Compound; Case; Method; Remark; ¹⁷O NMR quadrupolar coupling parameter C_Q [MHz]
reduced-density amorphous InGaZnO4 (ρ = 5.53 g cm⁻³); "O atom (bonded to 3 In and 1 Zn; 3.80 Å from the defect) at interstitial H (charge +1; as a hydroxyl; nearest metals In at 2.6 Å, In at 2.6 Å, Zn at 2.8 Å, Ga at 3.0 Å and Ga at 3.0 Å)"; LAK on r2SCAN geometries; "such values missed their lab check; a learned potential made the glass"; -1.23